{"formula": "monoclinic TlAlS₂", "sg": "#15", "case": "(100)-oriented surface", "xc": "HSE06, with the vacuum from r²SCAN", "HSE06 E_vac − E_VBM at the most stable surface [eV]": 6.59, "depth of the HSE06 conduction band minimum below the vacuum level [eV]": 3.72}
{"formula": "AuOF", "sg": "P21/c", "case": "(100) surface", "xc": "HSE06, with the vacuum from r²SCAN+rVV10", "HSE06 E_vac − E_VBM at the most stable surface [eV]": 9.54, "depth of the HSE06 conduction band minimum below the vacuum level [eV]": 7.10}
{"formula": "orthorhombic GaOBr", "sg": "#29", "case": "(010)-oriented surface", "xc": "HSE06, with the vacuum from r²SCAN+rVV10", "HSE06 E_vac − E_VBM at the most stable surface [eV]": 7.67, "depth of the HSE06 conduction band minimum below the vacuum level [eV]": 4.36}
{"formula": "monoclinic NiPdO₄", "sg": "#14", "case": "(011)-oriented surface", "xc": "HSE06, with the vacuum from r²SCAN+rVV10", "HSE06 E_vac − E_VBM at the most stable surface [eV]": 9.01, "depth of the HSE06 conduction band minimum below the vacuum level [eV]": 7.28}
{"formula": "orthorhombic K₄Li₂BiSb", "sg": "#38", "case": "(010)-oriented surface", "xc": "HSE06, with the vacuum from r²SCAN+rVV10", "HSE06 E_vac − E_VBM at the most stable surface [eV]": 2.61, "depth of the HSE06 conduction band minimum below the vacuum level [eV]": 1.26}
{"formula": "hexagonal CsSb₄O₆I", "sg": "#191", "case": "(0001)-oriented surface", "xc": "HSE06, with the vacuum from r²SCAN+rVV10", "HSE06 E_vac − E_VBM at the most stable surface [eV]": 6.22, "depth of the HSE06 conduction band minimum below the vacuum level [eV]": 2.93}